According to HSE06-D3(BJ)//r2SCAN+rVV10, bis(ethylcyclopentadienyl)ruthenium adsorbed on a full inhibitor layer of hexamethyldisilazane (bound by SiMe3(NHSiMe3) + H* → SiC3H9* + SiC3H11N; 2.8 per nm²) on amorphous SiO2 surface with an OH density of 4.1 nm⁻² (surface cell area 1.45 nm²) (remark: not checked against measurements; one patch of a glass that a learned potential made; the slab has a lower form) has an E_ads of the molecule (negative = bound) of -0.61 eV.